DFT results

compound; symmetry; system; functional; remark; result
Ag3Sb; Pmm2; -; r²SCAN; -; "density of states within about 0.2 eV of the Fermi level 0.288 states/eV per atom; mean Fermi velocity 9.363 10⁵ m/s"
Zr2PO; R-3m; at 7.5 GPa; revPBE; doubtful: the average over energy may be far from the value at the Fermi level itself, and can even change the other way; density of states within about 0.2 eV of the Fermi level 0.536 states/eV per atom
LaSbFe2O6; R3; -; GGA-PBEsol; -; "density of states within about 0.2 eV of the Fermi level 0.409 states/eV per atom; spin polarisation near the Fermi level -99.46 %; largest spin moment on one atom 3.256 μB"
SbO₂; Fm3̄m; -; GGA-PBEsol; -; "density of states within about 0.2 eV of the Fermi level 0.480 states/eV per atom; mean Fermi velocity 3.805 10⁵ m/s; energy relative to the C2/c structure 388.8 meV/atom"